Computed values

We ran derived from a calculation of effective masses (r2SCAN on HSE06+D3's structure, without spin-orbit coupling) on WMo2Te6 (Cm) and found that its average in-plane hole effective mass (r2SCAN) is 1.18 m_e.